compound; space group; system; method; remark; result
BaCa2MgSi2O8; P-3, no. 147; p-type conduction; r2SCAN + SOC; The holes are so heavy that they may hop rather than move in bands, which the calculation assumes; "Seebeck coefficient at 600 K and a carrier concentration of 1e+18 cm⁻³ 838 μV/K; Seebeck coefficient at 600 K and a carrier concentration of 1e+19 cm⁻³ 640 μV/K; Seebeck coefficient at 600 K and a carrier concentration of 1e+20 cm⁻³ 442 μV/K; Seebeck coefficient at 600 K and a carrier concentration of 1e+21 cm⁻³ 244 μV/K"
Ag2CdSiTeSe3; Cm, no. 8; electrons as charge carriers; r2SCAN + SOC; The undoped crystal's own electrons and holes change the coefficient by 10 μV/K or more up to 10¹⁸ per cm³ at 900 K, and the second set's often at heavier doping and lower temperature too. Those values hang on the gap, and on giving electrons and holes the same relaxation time. r2SCAN usually makes a gap too narrow. HSE06 gives these bands a gap of 1.20 eV; "Seebeck coefficient at 600 K and a carrier concentration of 1e+18 cm⁻³ -320 μV/K; Seebeck coefficient at 600 K and a carrier concentration of 1e+19 cm⁻³ -146 μV/K; Seebeck coefficient at 600 K and a carrier concentration of 1e+20 cm⁻³ -51 μV/K"